Simulation summary

## initially clean asymmetric-dimer Si(100)-p(2×2) with HBr added to a coverage of 1.7 × 10¹⁴ cm⁻², recoil ejection of H from the surface, one trajectory with 3.7 eV imparted along the outward normal to H lying 0.64 Å below the uppermost atom and held to the surface by 1 H-Si bond, 1.18 nm² surface cell at 0 K
r2SCAN molecular dynamics results
instantaneous Ek of H in the surface-normal direction at 2.14 fs: 2.59 eV
instantaneous Ek of H in the surface-normal direction at 4.96 fs: 1.15 eV
instantaneous Ek of H in the surface-normal direction at 9.24 fs: 0.50 eV
instantaneous Ek of H in the surface-normal direction at 15.34 fs: 0.24 eV